Task: estimate the r²SCAN+rVV10 result for Ag16Hg8CrSn7Se32 [Cm] (remark: the magnetic order is undecided).
Answer: net spin moment 0.0 μB/atom

Task: estimate the r2SCAN meta-GGA result for Mg4Rh5In [R-3m].
Answer: net spin moment 0.0 μB/atom

Task: estimate the r²SCAN+U result for Li2CoSnO4 [P2/m].
Answer: net spin moment 0.0 μB/atom

Task: estimate the r2SCAN meta-GGA result for Tl2GeO3 [Cmc21].
Answer: net spin moment 0.0 μB/atom